Compound & Case & Functional & Remark & Result \\
\hline
amorphous HfO2 with 6.7 OH per nm² & N atom (bonded to 2 C and Si, and to Hf of the surface) of intact adsorbed SiMe3(NMe2), coverage 0.84 per nm² & r2SCAN ΔSCF on r2SCAN+rVV10 geometries & its lab check passed, but had no case like this; one small patch, and a learned potential made the glass & N 1s XPS peak position on a binding-energy scale zeroed at the adsorbate-free surface's vacuum level and calibrated with one measured line 403.47 eV \\
α-cristobalite SiO₂(101) slab with single (Q3) silanols at a coverage of 4.9 nm⁻² & N atom (in C4H12NO3Si; bonded to 2 C and Si; accepting an H bond from O) of the adsorbed product of the step O-SiMe2(NMe2)* + O3 → O-SiMe2(NMeCH2-OOOH)* (earlier: SiMe2(NMe2)2 binds at O-H and loses NMe2 as HNMe2), θ = 0.61 nm⁻² & HSE06 ΔSCF on r2SCAN+rVV10 geometries & its lab check passed, but had no case like this; the product may have lower forms & N 1s XPS peak position on a binding-energy scale zeroed at the adsorbate-free surface's vacuum level and calibrated with one measured line 404.82 eV \\
(0001) surface of β-Si₃N₄ with NH₂ and NH coverages of 6.0 and 6.0 nm⁻² & surface N atom (bonded to 2 H and Si, and to Hf of the adsorbate; donating an H bond to N; 0.1 Å above the adsorbate-free surface's top heavy atom; one of 2 alike) beside the adsorbed product of the step Hf-N-H* + SiH2I2 → Hf-N-SiH2I* + HI (earlier: HfCl4 binds at N-H and loses Cl as HCl, then NH3 replaces the grafted group's Cl with NH2, releasing HCl (three times)), θ = 0.67 nm⁻² & r2SCAN ΔSCF on r2SCAN+rVV10 geometries & its lab check passed, but had no case like this; the product may have lower forms & N 1s XPS peak position on a binding-energy scale zeroed at the adsorbate-free surface's vacuum level and calibrated with one measured line 402.13 eV; N 1s binding energy shift relative to the substrate peak 1.71 eV; initial-state component of the N 1s binding energy shift with respect to the substrate line 1.06 eV; final-state (screening) contribution to the N 1s binding energy shift from the substrate line 0.65 eV \\
bare (0001)-oriented ruthenium surface & N atom (bonded to N and C, and to 2 Ru of the surface) of intact adsorbed benzotriazole, θ = 0.99 nm⁻² & RPBE ΔSCF on r2SCAN+rVV10 geometries & its lab check passed, but had no case like this & N 1s binding energy (referenced to the Fermi level, calibrated to one measured line) 398.88 eV \\
Mo(110), with half a layer of O in threefold hollows (2×1) & N atom (bonded to 2 C and Hf) of intact adsorbed HfCp(NMe2)3, coverage 0.89 per nm² & PBEsol ΔSCF on r2SCAN+rVV10 geometries & its lab check passed, but had no case like this; at best metastable, as a reacted form is lower; the hole is probably overscreened in this small cell & N 1s binding energy (referenced to the Fermi level, calibrated to one measured line) 398.01 eV \\
pristine AlN (101̄0) facet & surface N atom (bonded to 3 Al, and to Si of the adsorbate; 0.2 Å above the adsorbate-free surface's top heavy atom) beside reacted SiMe3Cl (split into C3H9Si (on Al and N) and Cl (on Al)), θ = 1.08 nm⁻² & HSE06 ΔSCF on r2SCAN+rVV10 geometries & its lab check passed, but had no case like this; other products may be lower & N 1s XPS peak position on a binding-energy scale zeroed at the adsorbate-free surface's vacuum level and calibrated with one measured line 402.07 eV; N 1s binding energy shift relative to the substrate peak 0.95 eV \\